We ran r2SCAN on Ir in solid solution in nickel monoaluminide (No. 221) (element-rich limits at μ$_{i}$ = μ$_{i}$(pure element) or where a vacancy formation energy reaches zero, other compounds neglected) (remark: this method missed its lab check; this route is in doubt) and found that its activation energy for Al-vacancy-mediated diffusion at equilibrium under Ni-rich conditions, referenced to the most stable site is 3.63 eV and its activation energy for Al-vacancy-mediated diffusion at equilibrium under Al-rich conditions, referenced to the most stable site is 6.79 eV.
When the band of the Ta-O stretch of OH bonded to Ta (the lower in wavenumber of 2 such; one mode per cell) at the reacting site before the step Ta-O-H* + HfCl4 → Ta-O-HfCl3* + HCl (earlier: TaCl5 binds at O-H and loses Cl as HCl, then H2O replaces the grafted group's Cl with OH, releasing HCl (four times)) on Q³ α-cristobalite SiO$_{2}$(101) surface (4.9 SiOH nm⁻²) (1.6 nm² supercell) is calculated with PBEsol, the mean bond length ⟨r⟩ of the stretching bonds is 2.002 Å.
We ran RPBE on rescaled rev-vdW-DF2 geometries on substitutional Zr replacing one Si atom in the outermost plane of the Si-terminated MnP-type RhSi(011) surface (lattice constants ordered b < a < c) (remark: the same calculation in rev-vdW-DF2 missed its lab check on pure metals) and found that its substitution energy of Zr for Si relative to bulk Zr and bulk Si is 0.41 eV.
When Si on C's site near the interface of nitrided SiO2 on the polar faces of 4H-SiC (3.1 Å into the 4H-SiC from interface 2, the C face, (000-1), of 4H-SiC against nitrided SiO2, at a site bonded to 4 Si, Fermi level at the VBM of 4H-SiC, against Si and graphite) is calculated with HISS (remark: one site in one model; not converged with the cell's size; not checked against measurements), the defect formation energy E$_{f}$ for q = +1 is 2.77 eV.
When vanadium trialuminide (No. 139) (D0₂₂, [001] uniaxial-stress tension (transverse and shear stresses zero)) is calculated with RPBE (remark: the same calculation in r2SCAN missed its lab check; in r2SCAN an instability sets in before the peak), the tensile σ$_{ideal}$ (first true-stress peak) is 27.6 GPa.
We ran RPBE on O-vacancy defect near the interface of an amorphous Hf$_{0.5}$Zr$_{0.5}$O$_{2}$ film on amorphous SiO$_{2}$ (5.4 Å into the amorphous SiO2 from interface 1, total charge 0, reaction: Si-Si + H2 → Si-H + H-Si) (remark: one path at one site in one model; the products have a lower arrangement; not checked against measurements) and found that its E$_{a}$,rev is 1.94 eV and its reaction energy is 1.59 eV.
When a N dopant on an O site neighboring a Si dopant on a Zr site in baddeleyite (zirconium dioxide) (lowest-energy configuration for each charge state) is calculated with r2SCAN (remark: the supercell may bias an open shell's anisotropy; not checked against measurements), the minimum principal component of the elastic dipole tensor, charge state +2, Fermi level at the valence band maximum (positive for expansion) is -9.4 eV, the intermediate principal double-force moment of the defect (elastic dipole, positive = expansive), charge +2, Fermi level at the top of the valence band is 2.2 eV and the most positive principal value of the elastic dipole tensor for charge state +2, Fermi level pinned at the VBM (positive for an expansive defect) is 13.7 eV.
When gaseous AlH(OMe)2 (name: hydridodimethoxoaluminium) is calculated with binary-encounter-Bethe (BEB) theory on Hartree-Fock orbitals with an ωB97M-V threshold (remark: this method missed its lab check), the total electron-impact ionization cross section at the peak is 11.4 Å².